DFT results

When Si2SeS [P1, #1] is calculated with LDA (remark: doubtful: it includes the strain energy of another functional's geometry), the SiSe–SiS mixing energy (Cmc21 endmembers as reference) is 0.936 meV per atom.
When Si4Se3S [P1, #1] is calculated with PET-OMAD-S (machine-learned potential) (remark: doubtful: it includes the strain energy of another functional's geometry), the SiSe–SiS mixing energy (Cmc21 endmembers as reference) is 2.872 meV per atom.
When Si4SeS3 [P1, #1] is calculated with HSE06 (remark: doubtful: it includes the strain energy of another functional's geometry), the SiSe–SiS mixing energy (Cmc21 endmembers as reference) is 3.023 meV per atom.